Calculated properties

| Formula | Space group | System | Theory | Result |
|---|---|---|---|---|
| orthorhombic intermetallic FePt$_2$Cu | Pmmm | ruthenium incorporated on the iron sublattice, substitution level 1/8 | GGA-PBEsol | unit-cell edge length a 3.595 Å; length of lattice vector b 3.863 Å; unit-cell parameter c 3.878 Å; doped-site bond distance d$_{avg}$, averaged over the 12 nearest neighbours 2.685 Å; relative change in volume per atom 0.468 % |
| LaPtAs | P-6m2 | - | r²SCAN | unit-cell edge length a 4.364 Å; unit-cell parameter c 4.102 Å |